Computed values

Ba3CrZr2O9 [C2/m] / r2SCAN+U / shear modulus 104 GPa / Young's modulus 258 GPa / Poisson ratio 0.24 / density 6.33 g/cm³ / hydrostatic bulk modulus 165 GPa / universal anisotropy index 0.01
tetragonal Rh4WZn3 [P4/mmm] / r²SCAN / shear modulus 77.7 GPa / Young's modulus 209 GPa / Poisson ratio 0.34 / density 12 g/cm³ / hydrostatic bulk modulus 222 GPa / universal anisotropy index 1.1